First-principles data

Ti3VO8 in Immm was studied in SevenNet-l3i5 (machine-learned potential), where its mean atomic volume equals 11 A^3/atom.